| compound | case | theory | remark | quadrupole coupling C_Q of ¹¹⁵In [MHz] | field-gradient asymmetry η |
|---|---|---|---|---|---|
| amorphous InGaZnO4 of low density (5.24 g/cm³) | In atom (bonded to 5 O and 1 H; to 5 O without the defect; 1.90 Å from the defect) at interstitial H (charge -1; as H on metal; nearest metals Zn at 1.8 Å, In at 1.9 Å, Zn at 2.7 Å, Ga at 2.7 Å and In at 2.8 Å) | DFT (r2SCAN) | such values missed their lab check, which had only other elements; a learned potential made the glass; usually not the lowest form at this charge; includes a lasting rearrangement of the glass; the sign means little, as η is near 1 | 183 | 0.91 |